When substitutional N on the O site (N(O)) in monoclinic hafnium oxide (P21/c, No. 14) (charge +2, spin 1/2, on the O site with 3 Hf at a mean 2.08 Å, about C1 symmetry, nucleus: Hf with 7 O at 2.05 to 2.27 Å, 3.1 Å from the atom with the most spin) is calculated with PBEsol on HSE06 geometries (remark: the isotropic part lacks core polarization), the ¹⁷⁷Hf Fermi contact hyperfine interaction is 19.6 MHz and the dipolar ¹⁷⁷Hf hyperfine coupling constant T (A∥ = a_iso + 2T) is 1.90 MHz.